First-principles data

LiTiPd2 (space group Fm-3m, cubic) was studied in r²SCAN, where its density equals 7.73 g/cm³, its energy above competing phases equals 25 meV/atom, its cohesive energy equals 4.13 eV/atom and its states at Fermi level equals 0.77 per eV per atom.